Simulation summary

CuGaTeS (Cc) / PET-MAD-S 1.6 (machine-learned potential) / energy of formation -0.51 eV/atom
HgZn2In2O6 (R3m) / MACE-MPA-0 (machine-learned potential) / lowest optical phonon at the zone centre (negative if imaginary) 25.03 cm⁻¹
Ta3V3CN2 (P3m1) / PET-OMAD-S (machine-learned potential) / lowest optical phonon at the zone centre (negative if imaginary) 45.71 cm⁻¹
Ti2CAs (P63/mmc) / HSE03 / calculated band gap 0.00 eV
CoPt7 (Fm-3m) / PET-OMat-S (machine-learned potential) / volume 15.2 Å³/atom
CMo2 (P-3m1), -1.5% biaxial strain in the (10-10) plane / PET-OMAD-S (machine-learned potential) / volume 12.0 Å³/atom
In2AlGaP2Sb2 (Pm) / PBEsol (remark: without LO-TO splitting) / top optical phonon 362 cm-1
K4SnPbSe2Te2 (Pm) / PET-OMat-S+D3(BJ) (machine-learned potential) / shear modulus (Hill average) 4.98 GPa / Young's modulus (Hill average) 13.43 GPa / highest zone-centre vibration of the computed cell 214.6 cm⁻¹ / energy of mixing from K2PbSeTe and K2SnSeTe in the P21/m structure 0.263 meV/atom / Poisson's ratio (Hill average) 0.348 / longitudinal speed of sound in a polycrystal 2.371 km/s